Calculated properties

According to r2SCAN+rVV10, the etch step (*O)3SiF + CF3(g) → (*O)2SiF(CF3) + *O• (CF3• breaking the Si-O back bond, from the Si side) on (101) surface of α-cristobalite SiO<sub>2</sub> with 4.9 fluorine atoms per square nanometer (simulation cell of 1.63 nm²) has a highest occupied level of the slab (before the step, relative to vacuum) of -9.39 eV, a lowest unoccupied level of the slab (before the step, relative to vacuum) of -2.32 eV and a change in the cell's outward dipole (at the transition state, from the surface before the step) of -0.22 e Å.